First-principles data

Compound	Case	Method	Remark	Core-level Al 2p3/2 binding energy (from the vacuum level of the adsorbate-free surface, calibrated to one measured line) [eV]
a-Al$_2$O$_3$ (7.2 OH/nm²)	surface Al atom (bonded to 3 O, and to S of the adsorbate; 1.7 Å below the adsorbate-free surface's top heavy atom) beside reacted atomic S (turned into HOS (with OH from the slab, on Al)), surface concentration Γ = 0.90 nm⁻²	HSE06 ΔSCF on r2SCAN+rVV10 geometries	its lab check passed, but had no case like this; one small patch, and a learned potential made the glass; the surface is metastable, as it has a lower form; its calibration, in a metal, may not carry over; other products may be lower	79.64